Calculated properties

r2SCAN-L gives CaAu2Ge2 (calcium gold germanide) in I4/mmm a formation enthalpy of -0.4 eV per atom.